Calculated properties

C6H8CaO7 (C2/m) / r²SCAN+rVV10 / energy above the hull (EAH) 164 meV/atom / energy of cohesion 4.95 eV/atom / crystallographic density Dx 1.85 g/cm3
YNbGe (I4/mmm, #139) / r2SCAN / largest spin magnetic moment in an atom-centered sphere 0.19 μ_B
Zr3Ni4Ge2Si2 (Immm) / r2SCAN / electric field gradient (EFG) Vzz at nickel nuclei 1.56 ×10²¹ V/m² / Ni-site field-gradient asymmetry parameter 0.36 / Ni quadrupolar coupling magnitude 6.12 MHz / highest NQR transition frequency for Ni 3.13 MHz / electric field gradient (EFG) Vzz at germanium nuclei 7.59 ×10²¹ V/m² / Ge-site field-gradient asymmetry parameter 0.14
Th2CoAu (P21/m, #11) / r2SCAN / bare plasma frequency ωpl 3.86 eV / root-mean-square Fermi velocity 4.44 ×10⁵ m/s / ρλ 15.7 ×10⁻¹⁶ Ω m² / lowest plasma frequency ωp 3.56 eV / maximum Drude plasma frequency 4.09 eV / ρλ product along the best axis 14.3 ×10⁻¹⁶ Ω m²
Ta6V3Ni3C2 (Imm2, #44) / r2SCAN / number of 5d electrons per tantalum atom in filled states 4.0 / Ta 5d-band center vs. EF (occupied states) -2.72 eV / number of 3d electrons per vanadium atom in filled states 4.0 / V 3d-band center vs. EF (occupied states) -1.85 eV / number of 3d electrons per nickel atom in filled states 8.7 / Ni 3d-band center vs. EF (occupied states) -2.54 eV
Y3Pt2AuIn3 (P-62m) / r2SCAN / mean Bader effective charge QB of Y 1.74 e / mean Bader effective charge QB of Pt -1.90 e / mean Bader effective charge QB of Au -1.40 e / mean Bader effective charge QB of In 0.00 e
Na2MnIr2S6 (C2/m) / HSE06 / calculated Eg (direct) 1.04 eV / calculated band gap with SOC 0.85 eV
LaSc2MgAu4 (R-3m, #166) / r2SCAN / imaginary part of the interband dielectric function at 3 eV 6.8 / imaginary part of the interband dielectric function at 5 eV 9.4
TiCl4·5H2O (C2/c, #15) / r²SCAN + spin-orbit coupling / spin splitting of the valence band 0.00 meV / valence-band linear Rashba/Dresselhaus spin-splitting coefficient 0.00 eV Å / spin splitting of the conduction band 0.00 meV / conduction band spin splitting parameter αc 0.00 eV Å
C13H11N (Pc) / r²SCAN+rVV10 / splitting of the top two valence bands 0.18 eV
Cs2AgAu (Amm2) / r2SCAN / R at λ = 450 nm 33 % / R at λ = 550 nm 32 % / R at λ = 633 nm 31 % / R at λ = 650 nm 30 %
TlMnNbTe3 (P21/m) / r²SCAN+rVV10 / electric field gradient (EFG) Vzz at niobium nuclei -4.66 ×10²¹ V/m² / Nb-site field-gradient asymmetry parameter 0.55 / Nb quadrupolar coupling magnitude 36.1 MHz / highest NQR transition frequency for Nb 5.87 MHz